Calculated properties

- CH3 on Ir(100): rev-vdW-DF2 adsorption-induced change in zero-point energy 0.11 eV, net charge of the adsorbed species by Bader analysis -0.12 e, Δφ on adsorption at 1.19 nm² per adsorbate -0.35 eV, maximum harmonic vibrational wavenumber of the adsorbate 3043 cm⁻¹
- HfZrO4 in Pc, La on Hf's site next to Ti on Hf's site, polar orthorhombic phase, Hf and Zr in alternate (001) planes, charge 0, spin 1/2, about C1 symmetry, nucleus: Zr with 7 O at 2.03 to 2.29 Å, 2.26 Å from the atom with the most spin: DFT-HSE06 (remark: hardly checked against measurements for such a metal; a lower, rearranged state exists; the isotropic part lacks core polarization) b(⁹¹Zr) (axial hf coupling, A∥ = a + 2b) -0.40 MHz
- OsAl in Pm-3m, Cd dissolved, chemical potentials bounded by the elemental phases or spontaneous vacancy formation, competing compounds not considered: RPBE on r²SCAN geometries (remark: the same calculation in r2SCAN missed its lab check; this route is in doubt) activation energy for Os-vacancy-mediated diffusion at equilibrium under Os-rich conditions, referenced to the most stable site 3.86 eV, Q (V_Al mechanism, equilibrium, Os-rich, from the most stable site) 6.54 eV, Q (V_Os mechanism, equilibrium, Al-rich, from the most stable site) 3.14 eV, activation energy for Al-vacancy-mediated diffusion at equilibrium under Al-rich conditions, referenced to the most stable site 8.72 eV
- metal-insulator-metal stack (amorphous Al2O3, Mo(110) electrodes, O excess of 6.2 atoms/nm²), interstitial O (1.1 Å outside the electrode's outer plane; nearest its centre are O at 0.0 Å, Al at 1.9 Å and Mo at 2.1 Å) in a stack: PBEsol on r²SCAN geometries (remark: atoms' shifts narrowly missed their lab check; one small model of the interface; the stack has a lower, rebuilt form) initial-state shift in the 2p binding energy of one aluminum atom caused by the defect centered 3.5 Å away -0.19 eV, initial-state shift in the 3d binding energy of one molybdenum atom caused by the defect centered 3.6 Å away 0.02 eV, average initial-state Al 2p BE shift due to the defect for 2 atoms 3.7 Å from its center -0.06 eV
- Si at the Σ5 (210)[001] symmetric tilt grain boundary in fcc Al, GB solute coverage = 1.12 atoms nm⁻²: RPBE (remark: the same calculation in r2SCAN missed its lab check) minimum segregation energy over all sites, relative to the most stable bulk Al site (negative if bound) -0.26 eV
- alpha-quartz SiO2, Mg–Mg defect pair (Mg_Si–Mg_Si), most stable geometry for each charge state: DD-r²SCAN (remark: not checked against measurements) (0/−1) defect level above the top of the valence band 4.45 eV
- rutile GeO2 in P42/mnm, Ag atom occupying a Ge lattice site (Ag_Ge), net spin moment: 0 μB for charge +1, 1 μB for charge 0, metastable defect configuration for charge +1: DFT-r2SCAN (remark: such barriers missed their lab check, and real ones can be far lower) Marcus activation energy for electron capture by the defect in charge state +1 0.78 eV, ΔEb for hole capture, q = 0 (classical, from potential energy curves along the configuration coordinate) 0.09 eV, non-radiative hole-capture barrier by Marcus theory, starting from charge state 0 0.09 eV
- β-Ga2O3 in C2/m, Al on Ga's site next to a vacancy of O, on the Ga site with 6 O neighbours at a mean 2.00 Å and the O site with 3 Ga neighbours at a mean 1.87 Å, net spin 1 μB at charge +1 and 0 μB at charge 0, in a metastable form at charge +1: DFT-HSE06 (remark: one charge is never the lowest (negative U); the pair isn't bound at some charges) (+1/0) defect level above the top of the valence band 2.02 eV, (+1/0) defect level below the bottom of the conduction band 2.19 eV
- amorphous InGaZnO4 with 6.9 OH/nm², loss peak (mostly the O-H stretch of hydrogen-bonded OH bonded to Ga and In) in the infrared difference spectrum (after less before, reacting groups only, field normal to the surface, 20 cm-1 line width) of the step O-MoO2Cl* + H2O → O-MoO2(OH)* + HCl (earlier: MoO2Cl2 binds at O-H and loses Cl as HCl), cell area 1.2 nm²: r²SCAN+rVV10 (remark: not checked against measurements; one small patch, and a learned potential made the glass; the product may have lower forms) integrated IR intensity of a single line as high as the loss peak, per cell 86 km/mol
- hydroxylated monoclinic HfO2(-111) with terminal and bridging OH densities of 2.3 and 2.3 nm⁻² respectively, band of the O-H stretch of hydrogen-bonded OH bonded to two Hf (the higher in wavenumber of 2 such; one mode per cell) at the reacting site after the step O-H* + O-Hf(OH)3* → (O)2Hf(OH)2* + H2O (earlier: HfCl4 binds at O-H and loses Cl as HCl, then H2O replaces the grafted group's Cl with OH, releasing HCl (three times)), cell area 1.3 nm²: rev-vdW-DF2 (remark: such values missed their lab check in r2SCAN+rVV10; the product may have lower forms) harm. freq. 3502 cm⁻¹
- F_i near the a-Al2O3/a-InGaZn4O7 interface, z = 3.7 Å into a-Al2O3 (z = 0 at interface 1), nearest bonded atoms 1 Al at q = +1 and 2 Al at q = -1: HISS (remark: one site in one model; shallow levels aren't counted; includes a wider rearrangement of the stack; the defect moves or rebonds away from this site; its depth differs with its charge) lowest-formation-energy charge state with the Fermi level at the valence band edge of amorphous InGaZn4O7 1 e, stable charge q with the Fermi energy at the amorphous InGaZn4O7 conduction-band edge -1 e
- Si4O5N2 on (001) silicon, Si atom (bonded to 2 O at 1.62 to 1.63 Å and 2 Si at 2.37 to 2.42 Å; bonded to the added O; 0.9 Å into the Si from the interface) at a regular Si-Si bond with added O (charge 0; 0.9 Å into the Si from the interface) in a stack: r²SCAN ΔSCF on HSE06 geometries (remark: atoms' shifts narrowly missed their lab check; one small model of the interface; the frozen core made Si's shifts 12% too large in test molecules) Si 2p XPS chemical shift from the mean binding energy inside the defect-free silicon 1.89 eV
- θ-Al2O3 in C2/m, vacancy of O next to a vacancy of O, charge -1, spin 1/2, on the O site with 3 Al at a mean 1.83 Å and the O site with 3 Al at a mean 1.79 Å, about C1 symmetry, nucleus: O with 4 Al at 1.79 to 2.07 Å, 2.07 Å from the atom with the most spin: r²SCAN on HSE06 geometries (remark: in a test radical the isotropic part was over 25% off the all-electron value) isotropic part of the ¹⁷O hyperfine tensor -35.9 MHz, anisotropic ¹⁷O hyperfine coupling constant b (A∥ = a + 2b) -4.59 MHz
- TiB2 in P6/mmm, interstitial Re (Re_i) diffusion: PBEsol on r²SCAN geometries (remark: not checked against measurements) activation energy for migration within the (001) plane 0.61 eV, migration barrier in all three dimensions 1.45 eV, energy of the true interstitial relative to the lowest-energy configuration, in which it occupies a host site 0.14 eV, migration barrier for purely interstitial diffusion, without occupying a host lattice site 0.47 eV
- thermal (non-plasma) ALD of ZrAl3 on Al-terminated ZrAl3(110) with the D0₂₃ structure, using ZrBr4, AlI3 and H2 in sequence, doses: 10 Pa for 2 s then 100 Pa for 10 s then 100 Pa for 10 s, with 5 s purges: a mean-field microkinetic model on RPBE//rev-vdW-DF2 (worse than guessing on published processes) (remark: this model missed its lab check; saturation is unsure, as dense layers rebuild the surface; no growth of ZrAl3; that may be false, as this functional puts deposition too far uphill) net Al growth per cycle at 100 °C 0.00 atoms/nm², net Zr growth per cycle at 100 °C 0.00 atoms/nm², net Al growth per cycle at 200 °C -0.030 atoms/nm², net Zr growth per cycle at 200 °C -0.010 atoms/nm²
- an As dangling bond (backed by one Al, one Ga and one In) near the interface of Al2O3 on As-terminated In0.5Ga0.5As(001), 1.1 Å into the In0.5Ga0.5As from interface 1, the upper As-terminated (001) face of In0.5Ga0.5As against Al2O3, total charge 0, reaction: among the atoms of As• + NH3, a step that breaks As-As and N-H and forms As-H and As-N: RPBE (remark: one path at one site in one model; not checked against measurements) ΔEIS vs. DB⁰ + NH3(g) 0.52 eV, energy of the final state with respect to the neutral dangling bond plus free NH3 1.26 eV